Simulation summary

Ruddlesden-Popper Sr2SnO4 in I4/mmm / revTPSS / ΔEf -2.50 eV/atom
HfGeO4 in Pmmn / PBEsol / ΔEf -2.49 eV/atom